[r²SCAN] KNa4I5 (I4/mmm, No. 139), (100) slab, 9.3 Å thick layer: valence band maximum below the vacuum level = 5.7 eV
[r2SCAN+D3(BJ)-ATM] niobium(III) oxide (Nb2O3) (R-3, No. 148), (10-11) slab, 12.5 Å thick layer: valence band maximum below the vacuum level = 4.6 eV
[HSE12] K4ZnSb2 (R-3m, No. 166), (11-20) slab, 8.9 Å thick layer: valence band maximum below the vacuum level = 3.4 eV
[N12-SX] YScIn2N4 (I-4m2, No. 119), (100) slab, 7.1 Å thick layer: valence band maximum below the vacuum level = 4.1 eV
[r²SCAN] CsSnFBr2 (P21/m), (010) surface, 8.7 Å film (remark: doubtful: the cells may differ in a second way, such as a distortion that only some of them made, so their differences needn't come from the stated change): valence band maximum below the vacuum level = 5.7 eV
[GGA-PBEsol] Cd2SSe (I4_1/amd, No. 141), (110) slab, 7.8 Å thick layer: valence band maximum below the vacuum level = 5.1 eV
[GGA-PBEsol] SrPtPoO6 (P312, No. 149), (11-20) slab, 10.8 Å thick layer (remark: doubtful: the cell isn't fully relaxed): valence band maximum below the vacuum level = 5.8 eV
[HSE12] La4N2O3 (C2/m, No. 12), (010) slab, 7.3 Å thick layer: valence band maximum below the vacuum level = 3.8 eV
[HSEsol] MgTeMoO6, Ta substituting for Mo in a sheet, sublattice concentration 1/4: valence band maximum below the vacuum level = 8.6 eV
[HSE] BaCdOS, (11-20) thin film, slab thickness of about 8 Å, indexed in the ordered cell, Ba atoms nearest the surface replaced with Ca: valence band maximum below the vacuum level = 6.1 eV
[GGA-PBEsol] CsCdAs (P4/nmm, No. 129), (100) slab, 6.9 Å thick layer: valence band maximum below the vacuum level = 3.1 eV
[r²SCAN] SrTe2 (I4/mcm, No. 140), (100) slab, 13.8 Å thick layer: valence band maximum below the vacuum level = 4.8 eV